First-principles data

Cs3LuV2O8 (space group P21/m)
functional: r2SCAN
Cs 5p orbital occupancy per atom: 5.9
normalized first moment of the occupied Cs 5p projected density of states about the VBM: -6.39 eV
Lu 5d orbital occupancy per atom: 1.2
normalized first moment of the occupied Lu 5d projected density of states about the VBM: -2.44 eV
Lu 4f orbital occupancy per atom: 14
normalized first moment of the occupied Lu 4f projected density of states about the VBM: -1.50 eV

CsTlOsCl6 (space group C2)
functional: r2SCAN+rVV10
computed direct gap Eg^dir: 0.43 eV
computed fundamental gap including spin–orbit effects: 0.34 eV

As1 Au2 Rb1 (space group No. 63)
functional: r2SCAN+rVV10
computed energy band gap: 0.9 eV

Bi2 Mg8 Pd1 (space group No. 12)
functional: r2SCAN
average atomic basin volume of magnesium from Bader analysis: 12.6 Å^3
average atomic basin volume of palladium from Bader analysis: 57.7 Å^3
average atomic basin volume of bismuth from Bader analysis: 55.1 Å^3

Ca2Cu3ZnAs4 (space group P-4m2)
functional: r2SCAN
As 4p orbital occupancy per atom: 4.3
DOS-weighted average of E − EF over occupied As 4p states: -3.85 eV

La2MgRh5B2 (space group P4/mbm)
functional: r2SCAN
magnitude of the Mg quadrupole coupling constant: 1.86 MHz
highest nuclear quadrupole resonance frequency of magnesium: 0.557 MHz
main component Vzz of the EFG tensor at B: 0.42 ×10²¹ V/m²
(Vxx − Vyy)/Vzz at the B site: 0.56
magnitude of the B quadrupole coupling constant: 0.408 MHz
highest nuclear quadrupole resonance frequency of boron: 0.214 MHz

In1 Y5 Zn4 (space group No. 123)
functional: r2SCAN
average atomic basin volume of yttrium from Bader analysis: 17.8 Å^3
average atomic basin volume of zinc from Bader analysis: 27.7 Å^3
average atomic basin volume of indium from Bader analysis: 34.3 Å^3

La2 Ni1 Rh3 (space group No. 166)
functional: r2SCAN
ε″ (interband, 3 eV): 19
ε″ (interband, 5 eV): 9.5